Computed values

compound & system & theory & remark & result \\
\hline
4H-SiC & pair made of P on the Si site and a native C interstitial, 4H polytype, charge 0, spin 1/2, on the hexagonal site of Si, about Cs symmetry, nucleus: Si with 5 C at 1.86 to 2.21 Å, 2.21 Å from the atom with the most spin, mean of 2 alike & DD-PBE0 on HSE06 geometries & the isotropic part lacks core polarization & isotropic hyperfine constant a(²⁹Si) -47.5 MHz; ²⁹Si anisotropic hyperfine parameter b (with A∥ = a + 2b) -2.99 MHz \\
La-substituted polar orthorhombic HfO2 with La on 6.25% of cation sites and 1.56% of the O sites vacant to compensate it & biaxially strained (-3%) (001) film, one Hf30La2O63 special quasi-random supercell, monodomain state, direction 1 the long axis and direction 3 the polar axis, with P measured from fluorite & LDA & not checked against measurements & elastic stiffness C44 92 GPa; elastic stiffness C55 99 GPa; elastic stiffness C66 142 GPa \\